Computed values

| Formula | Space group | Case | Functional | Remark | Result |
|---|---|---|---|---|---|
| Ba₂Au | I4/mmm, no. 139 | - | HSE | - | mean density of states in a window of roughly ±0.4 eV centred on EF 0.790 states/eV per atom |
| ScZr₂In₃ | Cmmm, no. 65 | Ti_Sc center, 1-in-6 replacement | r²SCAN | - | mean density of states in a window of roughly ±0.4 eV centred on EF 0.648 states/eV per atom; spin polarization near EF -7.74 %; largest local spin magnetic moment μ_spin 1.236 Bohr magnetons |
| rock-salt zirconium carbide | - | Cd_Zr center, 12.5% Cd doping | HSE | - | mean density of states in a window of roughly ±0.4 eV centred on EF 0.238 states/eV per atom |
| Ge₇C | P-43m, no. 215 | - | optB88-vdW | - | mean density of states in a window of roughly ±0.4 eV centred on EF 0.099 states/eV per atom |
| Sc₂VNi₉ | P4/mmm, no. 123 | W_V center, 1-in-4 replacement | N12 | - | mean density of states in a window of roughly ±0.4 eV centred on EF 0.569 states/eV per atom |
| gray tin (tin) | - | Te_Sn center, 1-in-32 replacement | HSE | doubtful | mean density of states in a window of roughly ±0.4 eV centred on EF 0.203 states/eV per atom |
| Sc₆IrTe₂ | P31m, no. 157 | P_Te center, 1-in-12 replacement | LDA | - | mean density of states in a window of roughly ±0.4 eV centred on EF 1.012 states/eV per atom |
| TiCu₃Al₂ | P6₃/mmc, no. 194 | neutral v_Al center, 48-atom supercell | HSE | - | mean density of states in a window of roughly ±0.4 eV centred on EF 0.379 states/eV per atom |